Calculated properties

PBEsol run on wurtzite AlSb, (0001) plane strained biaxially by +2.4%, remaining dimensions unchanged finished: ΔE vs. the undeformed cell = 13.11 meV per atom, average of the two in-plane principal stresses (tension taken as positive) = 2.866 GPa
HSE06 run on ZrSi₅N₈ (R3̄m, rhombohedral), lattice fixed to that of GeSi₅N₈ finished: calculated smallest valence-to-conduction band gap at the same k-point = 2.862 eV
HSE06@PBE run on ordered MgS₀.₅Se₀.₅ (R3m, rhombohedral) finished: calculated smallest valence-to-conduction band gap at the same k-point = 3.657 eV
PET-OMat-S (machine-learned potential) run on ordered Mg₀.₇₅Zn₀.₂₅O (Cmmm, orthorhombic), -2.4% strain along [010], no Poisson relaxation (remark: without LO-TO splitting) finished: maximum zone-center phonon frequency (no LO-TO splitting) = 569 cm-1
r2SCAN0 run on TiSiO4 (Cmmm), -1.5% uniaxial strain along [100] finished: calculated electronic band gap = 3.76 eV
PBEsol run on RuCo (R-3m) (remark: not the ground state) finished: density of states within about 0.2 eV of the Fermi energy = 1.340 states/eV per atom, mean carrier speed at the Fermi energy = 4.151 10⁵ m/s, spin polarisation of the electronic states near the Fermi level = -9.92 %, largest local magnetic moment (spin contribution) = 1.008 μB, ΔE relative to Pm = 20.30 meV per atom
PBEsol run on Nb₂VCN₂ (P3̄m1, trigonal) (remark: doubtful: it includes the strain energy of another functional's geometry) finished: E_f = -0.96 eV/atom
PBE+U run on NaTlCrO₃ (Pna2₁, orthorhombic) finished: E_f = -1.71 eV/atom